According to r²SCAN, YNiRuB2 [I-4m2] has an Y 4d electron count per atom (filled states) of 1.9, a barycentre of the filled part of the Y 4d band referenced to the Fermi energy of -3.23 eV, a Ni 3d electron count per atom (filled states) of 8.7, a barycentre of the filled part of the Ni 3d band referenced to the Fermi energy of -2.78 eV, a Ru 4d electron count per atom (filled states) of 7.3 and a barycentre of the filled part of the Ru 4d band referenced to the Fermi energy of -3.51 eV.

According to r²SCAN+rVV10, LaCu3Te3 [R-3] has a La 5d electron count per atom (filled states) of 2.1, a La 4f electron count per atom (filled states) of 0.2, a DOS-weighted average of E − E_VBM over occupied La 4f states of -1.70 eV, a Cu 3d electron count per atom (filled states) of 9.8, a DOS-weighted average of E − E_VBM over occupied Cu 3d states of -2.61 eV and a Te 5s electron count per atom (filled states) of 1.7.

At the r²SCAN level, LiYAc2S5 [Cmc2_1] shows an Y 4d electron count per atom (filled states) of 1.7, an Ac 6d electron count per atom (filled states) of 1.8, an Ac 5f electron count per atom (filled states) of 0.5, a DOS-weighted average of E − E_VBM over occupied Ac 5f states of -3.00 eV, a S 3p electron count per atom (filled states) of 4.7 and a DOS-weighted average of E − E_VBM over occupied S 3p states of -1.83 eV.

According to r²SCAN, RbNa2PO4 [I-42m] has a Rb 4p electron count per atom (filled states) of 5.9, a DOS-weighted average of E − E_VBM over occupied Rb 4p states of -9.02 eV, a P 3p electron count per atom (filled states) of 1.1, a DOS-weighted average of E − E_VBM over occupied P 3p states of -4.28 eV, an O 2p electron count per atom (filled states) of 5.2 and a DOS-weighted average of E − E_VBM over occupied O 2p states of -2.00 eV.

According to r²SCAN+U+rVV10, CsDyMnCl6 [P312] has a Cs 5p electron count per atom (filled states) of 6.0, a DOS-weighted average of E − E_VBM over occupied Cs 5p states of -6.51 eV, a Dy 5d electron count per atom (filled states) of 1.7, a Mn 3d electron count per atom (filled states) of 5.2, a DOS-weighted average of E − E_VBM over occupied Mn 3d states of -2.53 eV and a Cl 3p electron count per atom (filled states) of 5.6.

According to r²SCAN+U+rVV10, MoO(AsO4) [P4/n] has an O 2p electron count per atom (filled states) of 4.9 and a DOS-weighted average of E − E_VBM over occupied O 2p states of -3.80 eV.

According to r²SCAN, MoCr2MnB4 [Pmm2] has a B 2p electron count per atom (filled states) of 2.5 and a barycentre of the filled part of the B 2p band referenced to the Fermi energy of -5.23 eV.

At the r²SCAN+rVV10 level, ordered Rb0.5Na0.5SrBr3 [R3] shows a Rb 4p electron count per atom (filled states) of 6.0, a DOS-weighted average of E − E_VBM over occupied Rb 4p states of -8.74 eV, a Br 4p electron count per atom (filled states) of 5.8 and a DOS-weighted average of E − E_VBM over occupied Br 4p states of -0.76 eV.

According to r²SCAN, Ba2AuZn4Ge3 [P-4m2] has a Ge 4s electron count per atom (filled states) of 1.7, a barycentre of the filled part of the Ge 4s band referenced to the Fermi energy of -8.43 eV, a Ge 4p electron count per atom (filled states) of 4.0 and a barycentre of the filled part of the Ge 4p band referenced to the Fermi energy of -2.52 eV.

At the r²SCAN level, Ag3Zn [C2/m] shows an Ag 4d electron count per atom (filled states) of 9.9, a barycentre of the filled part of the Ag 4d band referenced to the Fermi energy of -5.00 eV, a Zn 3d electron count per atom (filled states) of 10 and a barycentre of the filled part of the Zn 3d band referenced to the Fermi energy of -7.68 eV.

According to r²SCAN, ZnPdRh2O6 [Cmmm] has an O 2p electron count per atom (filled states) of 4.9 and a barycentre of the filled part of the O 2p band referenced to the Fermi energy of -4.23 eV.

According to r²SCAN+rVV10, C10H14Cl6S2Sb2 [P2_1/c] has a S 3p electron count per atom (filled states) of 4.3, a DOS-weighted average of E − E_VBM over occupied S 3p states of -2.69 eV, a Cl 3p electron count per atom (filled states) of 5.4 and a DOS-weighted average of E − E_VBM over occupied Cl 3p states of -2.30 eV.

According to r²SCAN+U, CuSc2NpO8 [C2/m] (remark: Its Cu is formally divalent, but has no moment here. Opposed spins weren't tried, and may lie lower and have a far wider gap, so this state and its values may be false) has a Np 5f electron count per atom (filled states) of 3.5, a DOS-weighted average of E − E_VBM over occupied Np 5f states of -2.61 eV, an O 2p electron count per atom (filled states) of 4.7 and a DOS-weighted average of E − E_VBM over occupied O 2p states of -2.58 eV.

At the r²SCAN level, CrPd9Al2 [P4/mmm] shows a Cr 3d electron count per atom (filled states) of 4.8, a barycentre of the filled part of the Cr 3d band referenced to the Fermi energy of -1.86 eV, a Pd 4d electron count per atom (filled states) of 9.3, a barycentre of the filled part of the Pd 4d band referenced to the Fermi energy of -2.85 eV, an Al 3p electron count per atom (filled states) of 1.9 and a barycentre of the filled part of the Al 3p band referenced to the Fermi energy of -3.96 eV.

At the r²SCAN+U+rVV10 level, Tl2MnIn2Cl6 [C2/m] shows a Tl 6s electron count per atom (filled states) of 1.9, a DOS-weighted average of E − E_VBM over occupied Tl 6s states of -4.35 eV, a Tl 6p electron count per atom (filled states) of 0.8, a Mn 3d electron count per atom (filled states) of 5.2, a DOS-weighted average of E − E_VBM over occupied Mn 3d states of -3.74 eV and an In 5s electron count per atom (filled states) of 1.8.

At the r²SCAN+U level, Cs3Mn4P12O36 [Cm] shows a Cs 5p electron count per atom (filled states) of 6.0, a DOS-weighted average of E − E_VBM over occupied Cs 5p states of -7.27 eV, a Mn 3d electron count per atom (filled states) of 5.1, a DOS-weighted average of E − E_VBM over occupied Mn 3d states of -2.50 eV, a P 3p electron count per atom (filled states) of 1.0 and a DOS-weighted average of E − E_VBM over occupied P 3p states of -6.80 eV.

At the r²SCAN level, La2Pt3AgAl4 [P-4m2] shows a La 5d electron count per atom (filled states) of 2.1, a barycentre of the filled part of the La 5d band referenced to the Fermi energy of -2.44 eV, a La 4f electron count per atom (filled states) of 0.2, a barycentre of the filled part of the La 4f band referenced to the Fermi energy of -1.93 eV, a Pt 5d electron count per atom (filled states) of 9.0 and a barycentre of the filled part of the Pt 5d band referenced to the Fermi energy of -3.64 eV.

According to r²SCAN, HfTiCoNi [F-43m] has a Ni 3d electron count per atom (filled states) of 8.8 and a barycentre of the filled part of the Ni 3d band referenced to the Fermi energy of -2.43 eV.

According to r²SCAN+rVV10, C32H16I2N8Sn [P-1] has a Sn 5s electron count per atom (filled states) of 0.9, a DOS-weighted average of E − E_VBM over occupied Sn 5s states of -9.27 eV, a Sn 5p electron count per atom (filled states) of 1.6, a DOS-weighted average of E − E_VBM over occupied Sn 5p states of -5.87 eV, a C 2p electron count per atom (filled states) of 2.7 and a DOS-weighted average of E − E_VBM over occupied C 2p states of -5.44 eV.

At the r²SCAN level, Cr2MnGeN [Pmm2] shows a Ge 4p electron count per atom (filled states) of 3.3, a barycentre of the filled part of the Ge 4p band referenced to the Fermi energy of -3.57 eV, a N 2p electron count per atom (filled states) of 4.3 and a barycentre of the filled part of the N 2p band referenced to the Fermi energy of -5.90 eV.

According to r²SCAN, Ba3Sc4O9 [R-3m] has a Ba 5p electron count per atom (filled states) of 5.9, a DOS-weighted average of E − E_VBM over occupied Ba 5p states of -10.90 eV, a Sc 3d electron count per atom (filled states) of 1.3, a DOS-weighted average of E − E_VBM over occupied Sc 3d states of -2.20 eV, an O 2p electron count per atom (filled states) of 5.1 and a DOS-weighted average of E − E_VBM over occupied O 2p states of -1.63 eV.

At the r²SCAN+rVV10 level, C19H12N2O2S [P-1] shows a C 2p electron count per atom (filled states) of 2.8, a DOS-weighted average of E − E_VBM over occupied C 2p states of -4.99 eV, a H 1s electron count per atom (filled states) of 0.7, a DOS-weighted average of E − E_VBM over occupied H 1s states of -6.04 eV, an O 2p electron count per atom (filled states) of 4.4 and a DOS-weighted average of E − E_VBM over occupied O 2p states of -4.08 eV.

According to r²SCAN, Ca2PtGe3 [Fmmm] has a Pt 5d electron count per atom (filled states) of 9.2, a barycentre of the filled part of the Pt 5d band referenced to the Fermi energy of -3.35 eV, a Ge 4s electron count per atom (filled states) of 1.5, a barycentre of the filled part of the Ge 4s band referenced to the Fermi energy of -8.85 eV, a Ge 4p electron count per atom (filled states) of 3.3 and a barycentre of the filled part of the Ge 4p band referenced to the Fermi energy of -3.02 eV.

According to r²SCAN, Mg4Ga3 [P63/m] has a Ga 4s electron count per atom (filled states) of 1.5, a barycentre of the filled part of the Ga 4s band referenced to the Fermi energy of -5.86 eV, a Ga 4p electron count per atom (filled states) of 2.8 and a barycentre of the filled part of the Ga 4p band referenced to the Fermi energy of -3.18 eV.

At the r²SCAN level, NiCu2Sn4 [C2/m] shows a Ni 3d electron count per atom (filled states) of 8.9, a barycentre of the filled part of the Ni 3d band referenced to the Fermi energy of -2.26 eV, a Cu 3d electron count per atom (filled states) of 9.7, a barycentre of the filled part of the Cu 3d band referenced to the Fermi energy of -3.68 eV, a Sn 5s electron count per atom (filled states) of 1.6 and a barycentre of the filled part of the Sn 5s band referenced to the Fermi energy of -7.39 eV.

At the r²SCAN level, Zr3Pd2In3 [P-62m] shows an In 5p electron count per atom (filled states) of 2.3 and a barycentre of the filled part of the In 5p band referenced to the Fermi energy of -2.80 eV.

According to r²SCAN, ZrTiInN [P-3m1] has a Zr 4d electron count per atom (filled states) of 2.8, a barycentre of the filled part of the Zr 4d band referenced to the Fermi energy of -2.73 eV, a Ti 3d electron count per atom (filled states) of 2.7, a barycentre of the filled part of the Ti 3d band referenced to the Fermi energy of -2.40 eV, an In 5s electron count per atom (filled states) of 1.1 and a barycentre of the filled part of the In 5s band referenced to the Fermi energy of -5.73 eV.

At the r²SCAN+rVV10 level, PbMgGeCl6 [P-31c] shows a Cl 3p electron count per atom (filled states) of 5.5 and a DOS-weighted average of E − E_VBM over occupied Cl 3p states of -2.83 eV.

At the r²SCAN+rVV10 level, Tl2Pb2Te3 [C2/m] shows a Tl 6s electron count per atom (filled states) of 1.8, a DOS-weighted average of E − E_VBM over occupied Tl 6s states of -5.11 eV, a Tl 6p electron count per atom (filled states) of 1.3, a Pb 6s electron count per atom (filled states) of 1.9, a DOS-weighted average of E − E_VBM over occupied Pb 6s states of -7.75 eV and a Pb 6p electron count per atom (filled states) of 1.8.

According to r²SCAN+rVV10, Al2SnOCl6 [P2_1/c] has an O 2p electron count per atom (filled states) of 5.2, a DOS-weighted average of E − E_VBM over occupied O 2p states of -4.14 eV, a Cl 3p electron count per atom (filled states) of 5.4 and a DOS-weighted average of E − E_VBM over occupied Cl 3p states of -2.02 eV.

At the r²SCAN+rVV10 level, Ac4AuI5 [C2/m] shows an Au 5d electron count per atom (filled states) of 9.3, a barycentre of the filled part of the Au 5d band referenced to the Fermi energy of -5.34 eV, an Ac 6d electron count per atom (filled states) of 2.2, an Ac 5f electron count per atom (filled states) of 0.3, a barycentre of the filled part of the Ac 5f band referenced to the Fermi energy of -3.64 eV and an I 5p electron count per atom (filled states) of 5.2.

According to r²SCAN+U, Rb2Mn(SeO4)2·6H2O [P21/c] has a Rb 4p electron count per atom (filled states) of 6.0, a DOS-weighted average of E − E_VBM over occupied Rb 4p states of -9.73 eV, a Mn 3d electron count per atom (filled states) of 5.2, a DOS-weighted average of E − E_VBM over occupied Mn 3d states of -1.92 eV, a H 1s electron count per atom (filled states) of 0.4 and a DOS-weighted average of E − E_VBM over occupied H 1s states of -8.16 eV.